formula & space group & system & functional & remark & N(E) within ~0.2 eV of E$_F$ [states/eV per atom] \\
\hline
Mg$_6$AuGa(100) surface & I4/mmm, tetragonal & t$_{film}$ = 4.9 Å & AM05 & doubtful & 0.421 \\